RhPdBi4 (P4/mmm) | PET-OMat-S (machine-learned potential) | single-crystal elastic constant C44 24.20 GPa | Voigt-Reuss-Hill Poisson ratio ν_VRH 0.344 | vL (polycrystal) 3.351 km/s | transverse wave speed cT in a polycrystalline solid 1.633 km/s | elastic Debye temperature θD 184.0 K
FePt5 (P-62m) | SevenNet-0 (machine-learned potential) | single-crystal elastic constant C44 29.94 GPa | Voigt-Reuss-Hill Poisson ratio ν_VRH 0.418 | vL (polycrystal) 4.007 km/s | transverse wave speed cT in a polycrystalline solid 1.506 km/s | elastic Debye temperature θD 206.4 K
ScAlGe (I4/mmm) | PET-OMat-S (machine-learned potential) | single-crystal elastic constant C44 36.40 GPa | Voigt-Reuss-Hill Poisson ratio ν_VRH 0.269 | vL (polycrystal) 5.766 km/s | transverse wave speed cT in a polycrystalline solid 3.243 km/s | elastic Debye temperature θD 408.1 K
LaCuGa (P-62m) | PET-OMAD-S (machine-learned potential) | single-crystal elastic constant C44 38.98 GPa | Voigt-Reuss-Hill Poisson ratio ν_VRH 0.271 | vL (polycrystal) 4.134 km/s | transverse wave speed cT in a polycrystalline solid 2.316 km/s | elastic Debye temperature θD 283.1 K